Calculated properties

compound & symmetry & case & theory & surface energy γ [J/m2] \\
\hline
(102) BaMg$_{4}$Ge$_{3}$ surface & P4/mmm & terminated by Mg over Ge & DFT (r2SCAN) & 0.69 \\
(10-10) La$_{7}$Pt$_{3}$ surface & P6$_{3}$mc & terminated by La over 2 La & DFT (r2SCAN) & 0.85 \\
(110) CrB$_{4}$ surface & Immm & terminated by 2 B over Cr & DFT (r2SCAN) & 2.44 \\
(010) β-NaFeO2-type CdGeN$_{2}$ surface & - & terminated by N over CdGe & DFT (r2SCAN) & 1.70 \\
Y3AlC3 & Pmma & (210) surface, ending in Y3AlC3 over Y3AlC3 & r2SCAN+rVV10 & 1.24 \\
(010) KBaFeO$_{3}$ surface & Cmce & terminated by K over O & r2SCAN+U & 0.41 \\
TmRhGe & Pnma & (101) surface, ending in Tm2Ge over Rh & DFT (r2SCAN) & 1.32 \\
(11-20) delafossite AgScO$_{2}$ surface & - & terminated by AgScO$_{2}$ over AgScO$_{2}$ & DFT (r2SCAN) & 1.17 \\
Co2C & Pnnm & (010) surface, ending in Co over C & DFT (r2SCAN) & 2.37 \\
(001) BaPtGa$_{2}$ surface & Cmcm & terminated by Ga over BaPt & DFT (r2SCAN) & 0.80 \\
(10-10) La$_{3}$AuSiS$_{7}$ surface & P6$_{3}$ & terminated by half a layer of Au over S & DFT (r2SCAN) & 0.68 \\
(101) RbAuO surface & I4/mmm & terminated by half a layer of Rb over O & DFT (r2SCAN) & 0.37 \\
(110) K2NiF4-type Rb$_{2}$CdCl$_{4}$ surface & - & terminated by half a layer of Cl over Rb$_{2}$CdCl$_{2}$ & r2SCAN+rVV10 & 0.28 \\
hashemite (BaCrO$_{4}$) & - & (210) surface plane, terminated by O over O and BaCrO$_{2}$ & DFT (r2SCAN) & 0.37 \\
(100) BaTi$_{6}$O$_{13}$ surface & P-1 & terminated by O over O and TiO & DFT (r2SCAN) & 0.78 \\
(100) CaCuCrS$_{3}$ surface & P2$_{1}$/m & terminated by Cu over S & DFT (r2SCAN) & 0.62 \\
TlCuHfS3 & Cmcm & (011) surface, ending in Cu over S & DFT (r2SCAN) & 0.42 \\
(110) Ba$_{2}$NiReO$_{6}$ surface & Fm-3m & terminated by 2 O over Ba$_{2}$NiReO$_{2}$ & DFT (r2SCAN) & 0.86 \\
(100) ZrNF surface & P2$_{1}$/c & terminated by F over Zr & DFT (r2SCAN) & 1.02 \\
(011) YCo$_{2}$RhSi$_{2}$ surface & Imma & terminated by half a layer of Co over Y & DFT (r2SCAN) & 2.55 \\
(001) BaAu surface & Pnma & terminated by BaAu over BaAu & DFT (r2SCAN) & 0.47 \\
tetragonal BaNi2As2 & I4/mmm & (101) surface, ending in As over Ni & DFT (r2SCAN) & 0.73 \\
(001) stannite Cu$_{2}$FeSnS$_{4}$ surface & - & terminated by half a layer of Cu over 2 S & DFT (r2SCAN) & 0.42 \\
(0001) Mn$_{3}$Fe$_{2}$Si$_{3}$ surface & P6$_{3}$/mcm & terminated by half a layer of Fe over Mn$_{3}$Si$_{3}$ & DFT (r2SCAN) & 1.90 \\
Be3N2 & P63/mmc & (11-20) surface, ending in Be3N2 over Be3N2 & DFT (r2SCAN) & 1.84 \\
Ni2AuSn4 & R-3m & (0001) surface, ending in Sn over Ni & DFT (r2SCAN) & 0.94 \\
BaPbSi2O6 & Cmcm & (130) surface, ending in 2 O (out of Si2O2) over O, 2 Si (out of Si2O2) and Pb & DFT (r2SCAN) & 0.83 \\
Hf4TaC5 & R-3m & (0001) surface, ending in half a plane of Ta over C & DFT (r2SCAN) & 4.33 \\
T-YTaO4 & I41/a & (101) surface, ending in O over Y & DFT (r2SCAN) & 1.21 \\
(101) AgCu$_{2}$SbSe$_{4}$ surface & I-42m & terminated by half a layer of Ag over Se & DFT (r2SCAN) & 0.31 \\
(100) Eu$_{2}$CdAs$_{2}$ surface & Cmc2$_{1}$ & terminated by Eu$_{2}$CdAs$_{2}$ over Eu$_{2}$CdAs$_{2}$ & r2SCAN+rVV10 & 1.14 \\
(110) C15 GdFe$_{2}$ surface & Fd-3m & terminated by half a layer of Fe over GdFe & DFT (r2SCAN) & 1.55 \\